Calculated properties

Cd1 Cl6 Sn1 Tl2 [R3, #146], Bi replacing Sn (Bi$_{\mathrm{Sn}}$), 1 of 4 replaced by r2SCAN+SOC (remark: doubtful: a missing or small moment may come from starting with too little spin, or none) -> theoretical max. energy gap near E$_F$ 1.353 eV, theoretical energy of the lowest unoccupied state relative to the highest occupied state 0.000 eV
O5 Ti1 W1 [Pmm2, #25] by mBJ -> theoretical max. energy gap near E$_F$ 1.145 eV, theoretical energy of the lowest unoccupied state relative to the highest occupied state 1.145 eV
As1 P3 [R3, #146], neutral vacant As site (Va$_{\mathrm{As}}$), 36-site supercell by hybrid DFT (HSE06) -> theoretical max. energy gap near E$_F$ 0.838 eV, theoretical energy of the lowest unoccupied state relative to the highest occupied state 0.000 eV
Be1 Mg1 O4 Zn2 [I$\bar{4}$2m, #121], neutral Be on the Zn site (Be$_{\mathrm{Zn}}$), 40-site supercell by hybrid DFT (HSE06) -> theoretical max. energy gap near E$_F$ 4.066 eV, theoretical energy of the lowest unoccupied state relative to the highest occupied state 4.066 eV
In3 S1 Se2 [C2/m, #12], P replacing S (P$_{\mathrm{S}}$), 1 of 6 replaced by HSE06+D3(BJ) (remark: doubtful: the cells may differ in a second way, such as a distortion that only some of them made, so their differences needn't come from the stated change) -> theoretical max. energy gap near E$_F$ 1.142 eV
Cd3 S3 Te1 Zn1 [P1, #1], Ag replacing Cd (Ag$_{\mathrm{Cd}}$) (site 2 of 6), 1 of 12 replaced by DFT (PBEsol) (remark: doubtful) -> theoretical max. energy gap near E$_F$ 0.209 eV
Ge1 H1 In1 Sr1 [P3m1, #156], As replacing Ge (As$_{\mathrm{Ge}}$), 1 of 9 replaced by DFT (LDA) -> theoretical max. energy gap near E$_F$ 0.349 eV, theoretical energy of the lowest unoccupied state relative to the highest occupied state 0.000 eV
Al5 As3 Se3 [Pm, #6], neutral vacant As site (Va$_{\mathrm{As}}$) (site 2 of 2), 33-site supercell by RS-DDH -> theoretical max. energy gap near E$_F$ 0.874 eV, theoretical energy of the lowest unoccupied state relative to the highest occupied state 0.874 eV, total spin magnetic moment of the cell 1 μ_B, largest on-site spin moment 0.089 μ_B
ST12 Ge, Be on a lattice site (Be$_{\mathrm{Ge}}$) (site 2 of 2), 1 of 24 replaced by hybrid DFT (HSE06) -> theoretical max. energy gap near E$_F$ 0.494 eV, theoretical energy of the lowest unoccupied state relative to the highest occupied state 0.000 eV
Bi1 C2 O3 [C2/m, #12], neutral vacant C site (Va$_{\mathrm{C}}$), 36-site supercell by DSH -> theoretical max. energy gap near E$_F$ 4.079 eV, theoretical energy of the lowest unoccupied state relative to the highest occupied state 4.079 eV
Cd15 Mg6 Sb1 Te20 [Cm, #8] by r2SCAN+D3(BJ) (remark: doubtful: the moment doesn't fit the electron count, so bands are partly filled on this k-mesh) -> theoretical max. energy gap near E$_F$ 1.136 eV, theoretical energy of the lowest unoccupied state relative to the highest occupied state 0.000 eV
Br3 Cl1 H2 Sc2 [P3m1, #156], neutral vacant H site (Va$_{\mathrm{H}}$) (site 2 of 2), 32-site supercell by DD-r2SCANH -> theoretical max. energy gap near E$_F$ 2.217 eV, theoretical energy of the lowest unoccupied state relative to the highest occupied state 1.776 eV, total spin magnetic moment of the cell 1 μ_B, largest on-site spin moment 0.140 μ_B
Cd1 S3 Zn2 [P6$_3$mc, #186], Au replacing Zn (Au$_{\mathrm{Zn}}$) (site 2 of 2), 1 of 16 replaced by DFT (LDA) -> theoretical max. energy gap near E$_F$ 0.951 eV, theoretical energy of the lowest unoccupied state relative to the highest occupied state 0.000 eV
C3 N6 Y2 [P$\bar{1}$, #2], Au replacing Y (Au$_{\mathrm{Y}}$), 1 of 6 replaced by vdW-DF2 -> theoretical max. energy gap near E$_F$ 1.758 eV, theoretical energy of the lowest unoccupied state relative to the highest occupied state 0.320 eV
LiInW2O8 [C2/c], Na substituting for Li, 1 in 4 by DFT (PBEsol) -> theoretical max. energy gap near E$_F$ 3.158 eV, theoretical energy of the lowest unoccupied state relative to the highest occupied state 3.158 eV
Al4 As5 In2 P1 [Cm, #8], Se replacing As (Se$_{\mathrm{As}}$) (site 3 of 5), 1 of 15 replaced by DFT (LDA) -> theoretical max. energy gap near E$_F$ 0.955 eV, theoretical energy of the lowest unoccupied state relative to the highest occupied state 0.000 eV